Computed values

formula  symmetry  system  theory  result
ordered RhSi0.5Ge0.5  P21/c  2/2 superlattice  r2SCAN  mean distance from Ge to its 8 nearest neighbours 2.612 Å; mean distance from Si to its 8 nearest neighbours 2.511 Å
platinum palladium germanide Pt3PdGe4  Pm  -  PBEsol  mean distance from Ge to its 8 nearest neighbours 2.684 Å